Simulation summary

We ran r2SCAN+rVV10 on XeF₂ adsorbed on the clean, buckled-dimer Si(100)-p(2×2) surface (coverage 0.85 per nm², reacted: split into Xe (unbound) and 2 × F (on Si), 2 Xe-F bonds opened) and found that its Bader net charge of the original adsorbate is -1.72 e and its change in vacuum level on adsorption is 0.04 eV.
When SnH₄/Cu(111), clean surface (coverage 1.14 per nm², reacted: split into SnH2 (on Cu) and 2 × H (on Cu), 2 Sn-H bonds opened) is calculated with r2SCAN+rVV10, the Bader net charge of the original adsorbate is -0.42 e and the work function shift upon adsorption is -0.16 eV.
We ran r2SCAN+rVV10 on F₂-adsorbed hydroxylated α-Al₂O₃ (0001) surface, 15.3 bridging OH groups/nm² (coverage 0.73 per nm², reacted: split into F (on O) and HF (with H from the surface, unbound), 1 F-F bond opened) and found that its Bader net charge of the original adsorbate is -1.03 e and its change in vacuum level on adsorption is 0.75 eV.
We ran r2SCAN+rVV10 on atomic F adsorbed on diamond(100)-(2×1), with one H on each dimer atom (coverage 0.99 per nm², reacted: HF (with H from the surface, unbound)) and found that its Bader net charge of the original adsorbate is -0.74 e, its change in vacuum level on adsorption is 0.79 eV and its absolute Hirshfeld spin moment of the adsorbate is 0.08 Bohr magnetons.
When GeCl₄/Co(0001), clean surface (coverage 1.19 per nm², reacted: split into Ge (on Co) and 4 × Cl (on Co), 4 Ge-Cl bonds opened) is calculated with r2SCAN+rVV10, the Bader net charge of the original adsorbate is -1.99 e, the work function shift upon adsorption is -0.08 eV and the absolute Hirshfeld spin moment of the adsorbate is 0.03 Bohr magnetons.
When SiH₄ on clean RuAl(110) (coverage 1.00 per nm², reacted: split into SiH2 (on Ru) and 2 × H (on Ru), 2 Si-H bonds opened) is calculated with r2SCAN+rVV10, the Bader net charge of the original adsorbate is -0.44 e and the work function shift upon adsorption is 0.18 eV.
When SiHCl3 adsorbed on Ru(0001), with a quarter layer of O in hcp hollows (2×2) (coverage 0.99 per nm², reacted: split into SiCl2 (on O and Ru), H (on Ru) and Cl (on Ru), 1 Si-H and 1 Si-Cl bonds opened) is calculated with r2SCAN+rVV10, the Bader net charge of the original adsorbate is 0.31 e and the work function shift upon adsorption is 0.28 eV.
We ran r2SCAN+rVV10 on HF adsorption on clean P6_3mc ZnO(101̄0) (coverage 0.75 per nm², reacted: split into F (on Zn) and H (on O), 1 F-H bond opened) and found that its Bader net charge of the original adsorbate is -0.17 e and its change in vacuum level on adsorption is 0.05 eV.
We ran r2SCAN+rVV10 on CF2 adsorbed on bare monoclinic HfO2(001) (coverage 0.95 per nm², reacted: split into CF (on Hf and O) and F (on Hf), 1 C-F bond opened) (remark: the surface is metastable, as it has a lower form) and found that its Bader net charge of the original adsorbate is -0.15 e and its change in vacuum level on adsorption is 0.36 eV.
We ran r2SCAN+rVV10 on HF-adsorbed slab of hydroxylated tetragonal SrTiO₃(001), SrO-ended, with 3.3/nm² OH bridging pairs of Sr and 3.3/nm² lattice OH (coverage 0.83 per nm², reacted: split into F (on Sr) and H (on O), 1 F-H bond opened) (remark: the real surface's reconstruction is left out; the surface is metastable, as it has a lower form) and found that its Bader net charge of the original adsorbate is -0.22 e and its change in vacuum level on adsorption is 0.47 eV.
We ran r2SCAN+rVV10 on HF adsorbed on bare TiN(100) (coverage 0.86 per nm², reacted: split into F (on Ti) and H (on Ti), 1 F-H bond opened) and found that its Bader net charge of the original adsorbate is -1.20 e and its work function shift upon adsorption is 1.03 eV.
When Cl₂/W(110), clean surface (coverage 0.88 per nm², reacted: split into 2 × Cl (on W), 1 Cl-Cl bond opened) is calculated with r2SCAN+rVV10, the Bader net charge of the original adsorbate is -1.27 e and the work function shift upon adsorption is -0.28 eV.
We ran r2SCAN+rVV10 on In(NMe2)3 adsorbed on α-cristobalite SiO2(101) with 4.9 single silanols per nm² (coverage 0.61 per nm², reacted: InC6H20N3 (with H2 from the surface, on O)) and found that its Bader net charge of the original adsorbate is 0.79 e and its change in vacuum level on adsorption is -1.54 eV.
When HBr adsorbed on the clean, buckled-dimer Ge(100)-p(2×2) surface (coverage 0.78 per nm², reacted: split into Br (on Ge) and H (on Ge), 1 Br-H bond opened) is calculated with r2SCAN+rVV10, the Bader net charge of the original adsorbate is -0.78 e and the change in vacuum level on adsorption is 0.24 eV.
We ran r2SCAN+rVV10 on Me3In on the clean (110) face of NiAl (coverage 1.08 per nm², reacted: split into InC2H6 (on Al and Ni) and CH3 (on Al and Ni), 1 In-C bond opened) and found that its Bader net charge of the original adsorbate is -0.53 e and its work function shift upon adsorption is -0.48 eV.
When HCl on a fluorinated monoclinic ZrO₂(001) slab with 7.5 F in bridging sites per nm² (coverage 0.93 per nm², reacted: split into Cl (on Zr) and H (on O), 1 Cl-H bond opened) is calculated with r2SCAN+rVV10, the Bader net charge of the original adsorbate is -0.03 e and the change in vacuum level on adsorption is 0.27 eV.